Computed values

According to r²SCAN+rVV10, a freestanding (100)-oriented tetragonal Hf0.5Zr0.5O2 (P42/nmc) thin film with a thickness of 8 cation layers (indexed using lattice parameters 3.6, 3.6 and 5.2 Å, alternating planes of hafnium and zirconium, uptake of 3 NH3 per 37 Å² cell on each face) (remark: not checked against measurements) has a mean cation Bader charge in cation layer 1 (counted from the surface, mean of both faces) of 2.64 e, a mean cation Bader charge in cation layer 2 (counted from the surface, mean of both faces) of 2.68 e, a mean cation Bader charge in cation layer 3 (counted from the surface, mean of both faces) of 2.68 e and a mean cation Bader charge in cation layer 4 (counted from the surface, mean of both faces) of 2.68 e.

According to r²SCAN+rVV10, a free-standing (100) film of 6 cation layers cut from cubic (Fm-3m) ZrO2 (with 1 H2O taken up on each face per 26 Å² cell) (remark: not checked against measurements; the film left that phase as it relaxed, and what it became depends on the search) has a mean cation Bader charge in cation layer 1 (counted from the surface, mean of both faces) of 2.66 e, a mean cation Bader charge in cation layer 2 (counted from the surface, mean of both faces) of 2.68 e and a mean cation Bader charge in cation layer 3 (counted from the surface, mean of both faces) of 2.68 e.

According to r²SCAN+rVV10, a freestanding (201)-oriented antipolar Pbca HfO2 thin film with a thickness of 8 cation layers (Miller indices referred to a 10.0 × 5.2 × 5.0 Å cell, 3 H2O adsorbed per 74 Å² surface cell on each side) (remark: not checked against measurements; sensitive to the arrangement of H) has a mean cation Bader charge in cation layer 1 (counted from the face with the higher vacuum level) of 2.63 e, a mean cation Bader charge in cation layer 2 (counted from the face with the higher vacuum level) of 2.66 e, a mean cation Bader charge in cation layer 3 (counted from the face with the higher vacuum level) of 2.66 e, a mean cation Bader charge in cation layer 4 (counted from the face with the higher vacuum level) of 2.66 e, a mean cation Bader charge in cation layer 5 (counted from the face with the higher vacuum level) of 2.66 e and a mean cation Bader charge in cation layer 6 (counted from the face with the higher vacuum level) of 2.66 e.

According to r²SCAN+rVV10, a Pbcn GeO2 (110) slab model (α-PbO2 prototype, 2 cation layers, no substrate) (indexed with a = 4.3 Å, b = 5.3 Å, c = 4.8 Å, no adsorbates) (remark: not checked against measurements) has a mean cation Bader charge in cation layer 1 (counted from the surface, mean of both faces) of 2.52 e.